Simulation summary

- CsAsH2 [Cm], neutral As vacancy, 48-atom cell: DFT-PBEsol (remark: doubtful: a label or description may not fit the structure that was computed) mean outward shift of the defect site's first shell of neighbours -0.760 Å
- EuPt<sub>2</sub>Si<sub>2</sub> [Fmmm], Eu<sub>Pt</sub><sup>×</sup>, 30-atom cell: DFT-PBEsol mean outward shift of the defect site's first shell of neighbours 0.255 Å, largest shift of a host atom 0.298 Å
- TiCu<sub>2</sub>Sb [P4/mmm], V<sub>Ti</sub><sup>×</sup>, 32-atom cell: DFT-r2SCAN mean outward shift of the defect site's first shell of neighbours -0.042 Å, largest shift of a host atom 0.077 Å
- BiSO [I4/mmm], V<sub>S</sub><sup>×</sup>, 30-atom cell: DFT-r2SCAN mean outward shift of the defect site's first shell of neighbours -0.025 Å, largest shift of a host atom 0.139 Å
- ordered Cs<sub>0.5</sub>Rb<sub>1.5</sub>CuAs [Pm], As<sub>Cu</sub><sup>×</sup>, 32-atom cell: DFT-r2SCAN mean outward shift of the defect site's first shell of neighbours -0.065 Å, largest shift of a host atom 0.552 Å
- BaAl4Se7 [Pc], neutral Se vacancy (site 4 of 7), 24-atom cell: DFT-HSE06 mean outward shift of the defect site's first shell of neighbours -0.370 Å, largest shift of a host atom 0.722 Å
- Y2Cu3GaGe4 [P-4m2], neutral Ge vacancy (site 2 of 3), 30-atom cell: DFT-r2SCAN mean outward shift of the defect site's first shell of neighbours -0.053 Å, largest shift of a host atom 0.092 Å
- SnSiGe2 [Pmc21], neutral Ge vacancy (site 1 of 2), 32-atom cell: DFT-r2SCAN mean outward shift of the defect site's first shell of neighbours -0.264 Å, largest shift of a host atom 0.487 Å
- Ca<sub>2</sub>PtPd<sub>3</sub>Al<sub>4</sub> [P-4m2], Pt<sub>Pd</sub><sup>×</sup> (5-fold site), 30-atom cell: DFT-r2SCAN mean outward shift of the defect site's first shell of neighbours -0.012 Å, largest shift of a host atom 0.025 Å
- Ta4InC2As [P-6m2], neutral As vacancy, 32-atom cell: DFT-r2SCAN mean outward shift of the defect site's first shell of neighbours -0.015 Å, largest shift of a host atom 0.065 Å
- TaRuPtPd [Pmmm], Pd<sub>Pt</sub><sup>×</sup>, 32-atom cell: DFT-r2SCAN mean outward shift of the defect site's first shell of neighbours -0.001 Å, largest shift of a host atom 0.011 Å
- Mg2NiCu3 [R-3m], neutral Ni-on-Cu antisite, 24-atom cell: DFT-r2SCAN mean outward shift of the defect site's first shell of neighbours -0.011 Å, largest shift of a host atom 0.026 Å
- CaPt<sub>2</sub>In<sub>7</sub> [I4/mmm], V<sub>In</sub><sup>×</sup> (12-fold site), 30-atom cell: DFT-r2SCAN mean outward shift of the defect site's first shell of neighbours -0.034 Å, largest shift of a host atom 0.067 Å
- Cu<sub>8</sub>In<sub>3</sub>Sn [Cm], V<sub>Cu</sub><sup>×</sup> (site 1 of 4), 36-atom cell: DFT-r2SCAN mean outward shift of the defect site's first shell of neighbours -0.037 Å, largest shift of a host atom 0.057 Å
- Y8SnSb3Te4 [R-3m], neutral Y vacancy (next to 3 Sb and 3 Te), 32-atom cell: DFT-r2SCAN mean outward shift of the defect site's first shell of neighbours -0.022 Å, largest shift of a host atom 0.065 Å
- La<sub>6</sub>IrCoPt<sub>2</sub> [R3], La<sub>Pt</sub><sup>×</sup> (next to 1 Ir and 6 La), 30-atom cell: DFT-r2SCAN mean outward shift of the defect site's first shell of neighbours 0.333 Å, largest shift of a host atom 0.753 Å
- MgZn<sub>2</sub>SeTe<sub>2</sub> [P3m1], Zn<sub>Te</sub><sup>×</sup> (next to 3 Mg and 1 Zn), 24-atom cell: DFT-r2SCAN mean outward shift of the defect site's first shell of neighbours -0.036 Å, largest shift of a host atom 0.178 Å
- CuO [P42/mmc], neutral O vacancy, under +1.5% of biaxial strain in the (001) plane, 32-atom cell: DFT-PBEsol mean outward shift of the defect site's first shell of neighbours -0.137 Å, largest shift of a host atom 0.143 Å
- In<sub>4</sub>Al<sub>3</sub>As<sub>4</sub>Sb<sub>3</sub> [R3m], V<sub>As</sub><sup>×</sup> (site 1 of 4), 42-atom cell: DFT-r2SCAN mean outward shift of the defect site's first shell of neighbours -0.427 Å, largest shift of a host atom 1.025 Å
- MgZrRhIn [F-43m], Mg<sub>Zr</sub><sup>×</sup>, 32-atom cell: DFT-r2SCAN mean outward shift of the defect site's first shell of neighbours -0.022 Å, largest shift of a host atom 0.110 Å
- Zr3TaSi2 [Fmm2], neutral Si vacancy, 36-atom cell: DFT-r2SCAN mean outward shift of the defect site's first shell of neighbours -0.011 Å, largest shift of a host atom 0.069 Å
- ordered In<sub>0.5</sub>Ga<sub>0.25</sub>Al<sub>0.25</sub>Sb [P-4m2], Ga<sub>In</sub><sup>×</sup>, 32-atom cell: DFT-r2SCAN mean outward shift of the defect site's first shell of neighbours -0.126 Å, largest shift of a host atom 0.131 Å
- ordered GaP<sub>0.25</sub>As<sub>0.75</sub> [P-4m2], V<sub>P</sub><sup>×</sup>, 32-atom cell: DFT-r2SCAN mean outward shift of the defect site's first shell of neighbours -0.125 Å, largest shift of a host atom 0.709 Å
- Mg3Hf2 [R-3m], neutral Mg vacancy (next to 12 Mg), 35-atom cell: DFT-r2SCAN mean outward shift of the defect site's first shell of neighbours -0.021 Å, largest shift of a host atom 0.029 Å
- YSc<sub>6</sub>InN<sub>8</sub> [C2/m], V<sub>N</sub><sup>×</sup> (next to 5 Sc and 1 Y), 32-atom cell: DFT-r2SCAN mean outward shift of the defect site's first shell of neighbours 0.093 Å, largest shift of a host atom 0.115 Å
- Pb5SSe3Te [Cm], neutral Se vacancy (site 1 of 3), 30-atom cell: DFT-r2SCAN mean outward shift of the defect site's first shell of neighbours -0.107 Å, largest shift of a host atom 0.237 Å
- SrTi<sub>2</sub>O<sub>5</sub> [C2], V<sub>Ti</sub><sup>×</sup> (site 3 of 3), 48-atom cell: DFT-HSE06 mean outward shift of the defect site's first shell of neighbours 0.286 Å, largest shift of a host atom 0.548 Å
- ScFeCo<sub>2</sub>C [P4/mmm], V<sub>Co</sub><sup>×</sup>, 30-atom cell: DFT-r2SCAN (remark: doubtful) mean outward shift of the defect site's first shell of neighbours -0.130 Å, largest shift of a host atom 0.278 Å
- CsTlO<sub>2</sub> [R-3m], V<sub>Cs</sub><sup>×</sup>, 28-atom cell: DFT-r2SCAN mean outward shift of the defect site's first shell of neighbours 0.056 Å, largest shift of a host atom 0.105 Å
- Ge<sub>7</sub>Si<sub>5</sub> [Pm], V<sub>Ge</sub><sup>×</sup> (site 1 of 7), 24-atom cell: DFT-r2SCAN mean outward shift of the defect site's first shell of neighbours -0.069 Å, largest shift of a host atom 0.306 Å
- Ti<sub>3</sub>V<sub>2</sub>CN<sub>4</sub> [I4mm], Vac<sub>Ti</sub><sup>×</sup> (site 3 of 3), 50-atom cell: DFT-r2SCAN mean outward shift of the defect site's first shell of neighbours 0.043 Å, largest shift of a host atom 0.137 Å
- FeAl2B2 [P4/mbm], neutral Al-on-Fe antisite, 40-atom cell: DFT-PBEsol mean outward shift of the defect site's first shell of neighbours 0.055 Å, largest shift of a host atom 0.081 Å